Simulation summary

| Compound | Space group | System | Functional | Remark | Result | measured |
|---|---|---|---|---|---|---|
| Nb4V2C3 | C2/m | - | PBE | - | lattice parameter a 15.90 Å; b 3.064 Å; c-axis lattice parameter 4.874 Å; density 7.126 g cm⁻³; average nearest-neighbor distance 2.122 Å; β angle of the conventional unit cell 90.97 deg | - |
| rock-salt SnSb | Fm-3m | (110) surface, 17.2 Å film | MACE-MPA-0 (machine-learned potential) | - | specific surface energy 0.3 J/m2 | - |
| trigonal ordered GaTe$_{0.5}$Se$_{0.5}$ | P3m1 | point defect V$_{\mathrm{Te}}^{0}$ (site 2 of 2), 32-atom cell, μ$_i$ = μ$_i$(pure element) | LDA | doubtful: it includes the strain energy of another functional's geometry | energy of formation 2.4 eV | - |
| trigonal ordered Sn$_{0.25}$Ge$_{0.75}$ | P3m1 | - | PBE | - | density of states N(E) averaged over approximately E$_F$ ± 0.4 eV 0.107 states/eV per atom; highest Gamma-point phonon wavenumber of the calculated cell 250.0 cm⁻¹ | - |
| RuCu2Al6 | P-3m1 | - | RPBE | - | density of states N(E) averaged over approximately E$_F$ ± 0.2 eV 0.390 states/eV per atom | - |
| monoclinic IrCo$_2$NiSi$_4$ | Pm | point defect Cu$_{\mathrm{Co}}$ (site 1 of 2), on 1 of 8 sublattice sites | LDA | - | density of states N(E) averaged over approximately E$_F$ ± 0.4 eV 0.328 states/eV per atom | - |
| In$_2$AlN$_3$ | - | (100)-oriented film, ~10 Å thick, indexed on the ordered crystal's axes, outermost In replaced by Sb | PBE | - | average nearest-neighbor distance 1.984 Å; thickness t measured between outermost atomic centres 8.840 Å; distance from a substituted site to the nearest host atom in the film 2.087 Å | - |
| Ge7C | P-43m | - | LDA | - | average volume per atom 19 Å^3/atom | - |
| (100) rutile tin dioxide surface | P4$_2$/mnm | film 12.0 angstroms in thickness | HSE06@PBE | - | EA 6.6 eV | SnO2 (P42/mnm): electron affinity = 4.8 eV |
| monoclinic MgCdZn$_2$O$_4$ | Pm | - | PBEsol | - | lattice parameter a 5.322 Å; b 3.309 Å; c-axis lattice parameter 5.804 Å; density 5.385 g cm⁻³; average nearest-neighbor distance 1.986 Å; β angle of the conventional unit cell 90.41 deg | - |
| trigonal sulfur | P3$_1$21 | - | PBE+D4 | - | electron effective mass 1.13 m_e | - |
| (11$\bar{2}$0) trigonal CSi$_3$ surface | P3m1 | film 8.4 angstroms in thickness | PBE | doubtful: the gap is so narrow that the bands may be crossed or inverted | calculated minimum direct band gap 0.322 eV | - |
| (110) orthorhombic ordered Ge$_{0.5}$Si$_{0.5}$O$_2$ surface | C222$_1$ | film 15.0 angstroms in thickness | HSE06@PBE | - | ionisation energy 9.7 eV | - |
| hexagonal niobium diselenide | P6$_3$/mmc | - | LDA | - | E$_{form}$ -0.9 eV/atom | - |
| rhombohedral dysprosium aluminate | R$\bar{3}$c | - | PBEsol | - | lattice parameter a 5.259 Å; c-axis lattice parameter 12.62 Å; density 7.827 g cm⁻³; average nearest-neighbor distance 1.958 Å; average distance from Dy to its 3 nearest neighbors 2.250 Å | DyAlO3 (perovskite, Pnma): density = 7.702 g/cm³ (from unit-cell volume) |
| hexagonal ordered In$_{0.5}$Ga$_{0.5}$Se | P6$_3$mc | - | PBE+D3(BJ) | - | average volume per atom 27 Å^3/atom | - |